{"compound": "Os4Nd3Ge13", "space_group": "Pm-3n, cubic", "method": "PBEsol", "f → unoccupied band transition energy within Hubbard-I [eV]": 4.9}